{"formula": "CsRbSnBr6", "sg": "F-43m", "xc": "PBE", "Voigt–Reuss–Hill shear modulus [GPa]": 4.29, "Young's modulus (Voigt–Reuss–Hill average) [GPa]": 10.98, "C11 [GPa]": 12.57, "C12 [GPa]": 6.18, "C44 [GPa]": 5.22}
{"formula": "Co2PtNi", "sg": "P4/mmm", "xc": "EAM (force field)", "Voigt–Reuss–Hill shear modulus [GPa]": 58.14, "Young's modulus (Voigt–Reuss–Hill average) [GPa]": 158.8, "C11 [GPa]": 235.1, "C12 [GPa]": 176.3, "C13 [GPa]": 178.5, "C33 [GPa]": 241.3}